the reaction Mo((CH3)3CN)2Cl2* → Mo((CH3)3CN)2Cl* + Cl* on Mo(110) precovered with 3.4 C2H5 per nm² (cell cross-section 1.75 nm^2) was studied in harmonic transition-state theory on r2SCAN+rVV10//rev-vdW-DF2 (remark: the same calculation in rev-vdW-DF2 missed its lab check on clean surfaces' barriers; the saddle has no imaginary mode on a rigid slab; may be too fast, as any rise to the separated fragments isn't counted), where its log₁₀ of the reaction probability per gas-surface collision at 300 °C, without blocking by the layer equals 0.0.
Within harmonic transition-state theory on r2SCAN+rVV10//rev-vdW-DF2, the reaction Ru(chd)(CO)3* → Ru(chd)(CO)2* + CO* on Al-terminated RuAl(100) precovered with 1.9 CH3CH(CH2)CH3 per nm² (1.61 nm² cell, chd: 1,3-cyclohexadiene) (remark: the same calculation in rev-vdW-DF2 missed its lab check on clean surfaces' barriers; any barrier to entering the layer is left out; DFT didn't follow the whole path; may be too fast, as any rise to the separated fragments isn't counted) is found to have a log₁₀ of the reaction probability per gas-surface collision at 300 °C, without blocking by the layer of 0.0.
the step (CH3)2NNH2* → N(CH3)2* + NH2* on the (0001) surface of ruthenium precovered with 1.3 PhEt per nm² (1.59 nm² cell, PhEt: ethylbenzene) was studied in harmonic transition-state theory on optB88-vdW//rev-vdW-DF2 (remark: the same calculation in rev-vdW-DF2 missed its lab check on clean surfaces' barriers; any barrier to entering the layer is left out; may be too fast, as any rise to the separated fragments isn't counted), where its log₁₀ of the reaction probability per gas-surface collision at 300 °C, without blocking by the layer equals 0.0.
Within harmonic transition-state theory on r2SCAN+rVV10//rev-vdW-DF2, the formation of CH3CH(CH2)OH* and H* from CH3CH(CH3)OH* on the Rh(111) slab with Cp preadsorbed at a surface density of 1.9 nm⁻² (cell cross-section 1.57 nm^2) (remark: the same calculation in rev-vdW-DF2 missed its lab check on clean surfaces' barriers; any barrier to entering the layer is left out; the slab's lower magnetic state isn't used; may be too fast, as any rise to the separated fragments isn't counted) is found to have a log₁₀ of the reaction probability per gas-surface collision at 300 °C, without blocking by the layer of -1.4.